Computed values

We ran r2SCAN+rVV10 on bcc Cr(110) covered by tetragonal TiAl(110) and found that its interface separation energy is 3.86 J/m2, its minimum atom–atom distance between film and substrate is 2.60 Å and its work function difference (TiAl minus Cr) is -0.618 eV.
When C49 ZrSi2(021) covered by hexagonal LaCu2(0001) is calculated with r2SCAN+rVV10, the interface separation energy is 2.92 J/m2, the minimum atom–atom distance between film and substrate is 2.23 Å and the work function difference (LaCu2 minus ZrSi2) is -0.586 eV.
We ran r2SCAN+rVV10 with HSE06 band edges on monoclinic NdSe2(10-2) grown on rhombohedral RbSmSe2(10-14) (remark: 4f levels left out) and found that its valence band offset of NdSe2 with respect to RbSmSe2 is 0.987 eV and its conduction band offset of NdSe2 with respect to RbSmSe2 is -1.08 eV.
We ran r²SCAN on rock-salt scandium monocarbide [Fm-3m, #225] and found that its E_f is -0.25 eV per atom.
We ran r2SCAN+rVV10 with HSE06 band edges on monoclinic MgGeO3(110) grown on tetragonal Bi2O2Se(103) and found that its valence band offset of MgGeO3 with respect to Bi2O2Se is -2.60 eV and its conduction band offset of MgGeO3 with respect to Bi2O2Se is 1.03 eV.
When cubic Ba2MgWO6(111) covered by trigonal HfSe2(0001) is calculated with r2SCAN+rVV10, the interface separation energy is 0.428 J/m2, the minimum atom–atom distance between film and substrate is 2.64 Å and the interface dipole Δ is 0.867 eV.
We ran a dielectric-dependent hybrid+SOC on the β-Ga2O3/β-Al0.75In0.25GaO3 interface, strained to β-Al1.25Ga0.75O3 (010) and found that its conduction band offset of β-Al0.75In0.25GaO3 with respect to β-Ga2O3 is 0.514 eV, its calculated band gap of β-Ga2O3 is 5.26 eV and its calculated band gap of β-Al0.75In0.25GaO3 is 5.68 eV.
When marcasite-type CuSe2(101) covered by tetragonal TiAlN2(001) [rock salt (100)] is calculated with r2SCAN+rVV10, the interface separation energy is 1.99 J/m2, the minimum atom–atom distance between film and substrate is 2.55 Å and the work function difference (TiAlN2 minus CuSe2) is -3.59 eV.